Simulation summary

r²SCAN+rVV10 predicts that a slab model of the orthorhombic Pca21 Hf0.5Zr0.5O2 (101) surface (free-standing, 8 cation layers) (unpassivated surfaces, +1.5% equibiaxial strain, polar direction c, Hf and Zr ordered in alternate layers) (remark: not checked against measurements; it may have no barrier to the lower form; only metastable) has a ⟨d_bond⟩ in cation layer 7 from the P+ face of 2.107 Å and a ⟨d_bond⟩ in cation layer 8 from the P+ face of 2.049 Å.
r²SCAN+rVV10 gives a free-standing (101) film of 12 cation layers cut from polar orthorhombic (Pca21) ZrO2 (polar axis c, with 1 × (OH⁻ added on the positive face and H⁺ added on the negative face) per 37 Å² cell) (remark: not checked against measurements) a ⟨d_bond⟩ in cation layer 7 from the P+ face of 2.148 Å, a ⟨d_bond⟩ in cation layer 8 from the P+ face of 2.148 Å, a ⟨d_bond⟩ in cation layer 9 from the P+ face of 2.148 Å, a ⟨d_bond⟩ in cation layer 10 from the P+ face of 2.147 Å, a ⟨d_bond⟩ in cation layer 11 from the P+ face of 2.139 Å and a ⟨d_bond⟩ in cation layer 12 from the P+ face of 2.078 Å.